a-InGaZnO₄ model prepared by cooling at 3 K/ps, In atom (bonded to 6 O at 2.08 to 2.41 Å), quenched, defect-free, sample ID 7 by HSE06 on r2SCAN geometries (remark: such values missed their lab check, which had only other elements; a learned potential made the glass) → ¹¹⁵In NQCC (C_Q) -92 MHz